Computed values

binary-encounter-Bethe (BEB) theory on G0W0 levels//ωB97X-D3(BJ) run on gaseous GeMe2(CF3), name: dimethyl(trifluoromethyl)germanium (remark: not checked against measurements) finished: electron-impact ionization rate coefficient (Maxwellian electrons, kT = 2 eV) = 3e-16 m³/s, electron-impact ionization rate coefficient (Maxwellian electrons, kT = 3 eV) = 2.3e-15 m³/s, electron-impact ionization rate coefficient (Maxwellian electrons, kT = 5 eV) = 1.6e-14 m³/s, electron-impact ionization rate coefficient (Maxwellian electrons, kT = 10 eV) = 8.7e-14 m³/s
r²SCAN run on F-43m AlSb with [Zn_Al] = 1.1×10²¹ cm⁻³ (6.25% of Al sites), periodic array of neutral dopants, at the undoped r2SCAN+rVV10 lattice, no spin-orbit coupling (remark: not checked against measurements) finished: theoretical band gap of the undoped host = 1.469 eV
HSE06 on r2SCAN geometries run on amorphous In-Ga-Zn oxide (In:Ga:Zn = 1:4:1), Ga atom (bonded to 4 O at 1.82 to 1.85 Å), defect-free, quenched sample 6 (remark: such values missed their lab check; a learned potential made the glass; the sign means little, as η is near 1) finished: quadrupole coupling C_Q of ⁷¹Ga = -9.4 MHz
r²SCAN run on amorphous mixed oxide of indium, gallium and zinc in the atomic proportions 3:2:1, O atom (bonded to 2 In, 1 Ga and 1 Zn; 2.53 Å from the defect) at an O vacancy (charge +2; the missing O was bonded to 1 In, 1 Ga and 1 Zn; nearest metals Ga at 2.2 Å, In at 2.5 Å, Zn at 2.6 Å, In at 3.1 Å and Ga at 3.5 Å) (remark: not checked against measurements; a learned potential made the glass; without the cell's charged background, about 0.2 eV higher per unit of positive charge; with the core hole its sign may differ) finished: initial-state O 1s binding-energy shift (relative to its element's mean in the defect-free film) = 1.33 eV, initial-state O 1s binding-energy shift (relative to the same atom without the defect) = 0.65 eV
RPBE on r2SCAN geometries run on TiSi2 (space group Cmcm), vacancy-assisted Ir migration, on Si's site, paired with a vacancy of Si, axes a < c < b (remark: not checked against measurements; activation energies built on it missed their lab check) finished: migration barrier (within the (010) plane) = 1.24 eV, upper bound on the migration barrier (in all three dimensions) = 2.41 eV, top of the highest hop in which the guest moves (above the lowest guest-vacancy pair) = 1.24 eV
B3LYP-D4/C-PCM run on hydrolytic cleavage of the silicon–nitrogen bond of the SiCN model compound Si(NH2)3-N(CH3)SiH3 by H2O in an aqueous medium, 3 further explicit waters, in pure water, associative path (remark: this method missed its lab check; ωB97M-V's Si-N barriers are far below those from measured etch rates) finished: Gibbs energy rise at 25 °C (between the two points that set ωB97M-V's barrier) = 80.6 kJ/mol
LDA run on a bilayer of GaSe-type GaInS2 (S-Ga-In-S from the bottom) on GaSe in AbbA CaaC stacking, sites lettered from the bottom, anions in capitals, strained to a common lattice (remark: not checked against measurements) finished: valence band maximum relative to the vacuum above = -6.163 eV, conduction band minimum relative to the vacuum above = -4.740 eV
r²SCAN run on amorphous mixed oxide of indium, gallium and zinc in the atomic proportions 5:1:3, O atom (bonded to 2 In and 2 Zn; 3.73 Å from the defect) at interstitial H (charge -1; as a hydroxyl; nearest metals Zn at 2.5 Å, Zn at 2.8 Å, In at 2.8 Å, In at 2.8 Å and Zn at 2.8 Å) (remark: such values missed their lab check; a learned potential made the glass; it may ionize in a larger cell; metals trap two of the electrons, and in HSE06 such forms are almost never as stable as charge +1; includes a lasting rearrangement of the glass) finished: quadrupole coupling C_Q of ¹⁷O = -2.44 MHz, field-gradient asymmetry η = 0.89
RPBE//rev-vdW-DF2 run on SiF(CH3)3* fragmentation step giving SiF(CH3)2* + CH3* on an W(110) slab (remark: a lower path, on which other bonds change too, may exist; only an estimate, as no saddle converged) finished: energy of the transition state relative to the gas-phase reactant = 1.85 eV
r²SCAN run on interfacial diffusion of B at the Mo(110)/TiN(111) coincidence interface with Ti-terminated TiN, matched at 14:13 surface cells, rotated by 0.8°, TiN strained by 0.2% and -2.7% (remark: this method missed its lab check; an idealized interface) finished: migration barrier of the interstitial B (along [-111]) = 2.25 eV, migration barrier of the interstitial B (along [1-12]) = 2.25 eV
HSE run on near-interface N dangling bond back-bonded to three Ga atoms in Si3N4/GaN(1-100), 1.1 Å into the GaN from interface 2 (remark: one site in one model; this method failed its lab check on Si and SiC) finished: transition level above valence band of GaN (0/-1) = 1.56 eV
r²SCAN run on Si-I, Sb–Te defect pair (SbSi–TeSi), net spin 0 μB at charge +3 and 1 μB at charge +2 (remark: the pair isn't bound at some charges; one charge would lose its carrier to a band; from an extrapolated curve; such barriers missed their lab check, and real ones can be far lower) finished: classical capture barrier from the configuration-coordinate curves (hole capture at charge +2) = 0.19 eV
ωB97M-V/SMD//B3LYP-D4 run on reaction of the F⁻ ion with Si(SiH3)3-H (a cluster model of Si) in water that breaks the Si-H bond, 6 further explicit waters, etchant at 1 mol/L, associative path (remark: this method missed its lab check; the change with temperature is unreliable) finished: Gibbs energy barrier at 80 °C (largest rise from the reactants or any minimum reached first) = 126.5 kJ/mol, log10 of the Eyring rate per bond in s⁻¹ (80 °C, 1 mol/L of etchant) = -5.8
harmonic transition-state theory on optB88-vdW//rev-vdW-DF2 run on decomposition of surface-bound CH3CHCH2 to surface-bound CH2CHCH2 and hydrogen adatom on Rh(100) (remark: the same calculation in rev-vdW-DF2 missed its lab check on barriers) finished: log10 of the forward rate constant in s⁻¹ (200 °C) = 10.4, log10 of the forward rate constant in s⁻¹ (300 °C) = 10.7, log10 of the forward rate constant in s⁻¹ (400 °C) = 11.0, log10 of the backward rate constant in s⁻¹ (300 °C, per site at unit coverages) = 6.9, log10 of the reaction probability per collision from the gas (300 °C) = 0.0
DD-PBE0 on HSE06 geometries run on monoclinic ZrO2, La–Sc defect pair (LaZr–ScZr), charge -1, spin 1/2, about C1 symmetry, nucleus: Sc with 7 O at 2.03 to 2.66 Å, part of the defect, 2.04 Å from the atom with the most spin (remark: transition-metal guests' couplings missed their lab check; this charge is never the stable one) finished: isotropic ⁴⁵Sc hyperfine coupling a = -10.9 MHz, axial ⁴⁵Sc hyperfine coupling b (A∥ = a + 2b) = 0.89 MHz
HSE run on a-Al2O3/β-Ga2O3(-201), O atom (bonded to 3 Al at 1.80 to 1.88 Å; 2.5 Å from the defect's centre; 1.9 Å into the amorphous Al2O3 from the interface) at an O vacancy (charge 0; 1.0 Å into the amorphous Al2O3 from the interface) in a stack (remark: one small model of the interface; the glass has partly ordered) finished: intrinsic-atomic-orbital (IAO) charge of O (ground state) = -0.90 e